Computed values

At the r²SCAN level, a free-standing [110] nanowire (d = 0.56 nm) of platinum dialuminide (PtAl₂) (Fm-3m, no. 225) (6 atoms per repeat, as Al4Pt2) (remark: this method missed its lab check on elements' work functions; partly reconstructed from the ideal cut) shows a work function Φ of 4.26 eV.
At the r2SCAN+rVV10 level, the band of the bend of SiH bonded to three Si (4 modes per cell) at the reacting site after the step SiH2Cl2(g) → SiH2Cl* + Cl* (at two bonded surface atoms (bare Si and bare Ge)) on otherwise H-saturated Si(110) surface (1.3 nm² cell) (remark: the product may have lower forms) shows a harmonic vibrational frequency (intensity-weighted average) of 628 cm-1 and a harmonic vibrational frequency upon H-to-D isotopic substitution of 468 cm-1.
At the r2SCAN ΔSCF level, an In atom (neighbours O at 2.12, 2.13, 2.15, 2.29, 2.29 and 2.31 Å; nearest metal Ga at 2.96 Å) in amorphous In-Ga-O with In:Ga = 1:1 (defect-free, quenched sample 8) (remark: not checked against measurements; a learned potential made the glass) shows an In 3d BE shift vs. mean In BE of the defect-free film of 0.11 eV.
At the r²SCAN level, an O atom (bonded to 3 Ga at 1.85 to 1.89 Å) (the lower in coupling of 2 such) in am-Ga₂O₃ (defect-free, quenched sample 8) (remark: such values missed their lab check; a learned potential made the glass) shows a NQCC C_Q for ¹⁷O of 6.26 MHz and an electric field gradient asymmetry parameter of 0.39.